Computed values

[LAK on r2SCAN geometries] amorphous InGaZnO_x (In/Ga/Zn molar ratio 2/1/2), In atom (bonded to 5 O; 3.29 Å from the defect) at an O vacancy holding two H (charge +2; as one H on metal and a hydroxyl; the missing O was bonded to 1 In, 1 Ga and 1 Zn; nearest metals Ga at 1.7 Å, In at 2.3 Å, Zn at 2.4 Å, In at 3.3 Å and Zn at 3.4 Å) (remark: such values missed their lab check, which had only other elements; a learned potential made the glass): C_Q(¹¹⁵In) = 100 MHz
[HSE06 on r2SCAN geometries] amorphous indium-gallium oxide (2:1 In:Ga), In atom (bonded to 5 O; 3.84 Å from the defect) at an O vacancy (charge 0; the missing O was bonded to 2 In and 2 Ga; nearest metals Ga at 1.6 Å, In at 2.1 Å, Ga at 2.2 Å, In at 2.4 Å and Ga at 3.4 Å) (remark: such values missed their lab check, which had only other elements; a learned potential made the glass; the structure isn't a minimum in HSE06): C_Q(¹¹⁵In) = 146 MHz
[HSE06 on r2SCAN geometries] a-In2O3, In atom (bonded to 6 O; 2.74 Å from the defect) at interstitial H (charge -1; as a hydroxyl; nearest metals In at 2.6 Å, In at 2.7 Å, In at 2.7 Å, In at 2.9 Å and In at 2.9 Å) (remark: such values missed their lab check, which had only other elements; a learned potential made the glass; metals trap two of the electrons, and in HSE06 such forms are almost never as stable as charge +1; includes a lasting rearrangement of the glass; the sign means little, as η is near 1): C_Q(¹¹⁵In) = -92 MHz
[LAK on r2SCAN geometries] amorphous In-Ga oxide (In:Ga = 1:2), In atom (bonded to 5 O and 1 H; to 5 O without the defect; 1.91 Å from the defect) at interstitial H (charge -1; as H on metal; nearest metals Ga at 1.7 Å, In at 1.9 Å, Ga at 3.1 Å, Ga at 3.2 Å and In at 3.2 Å) (remark: such values missed their lab check, which had only other elements; a learned potential made the glass; usually not the lowest form at this charge; includes a lasting rearrangement of the glass): C_Q(¹¹⁵In) = 132 MHz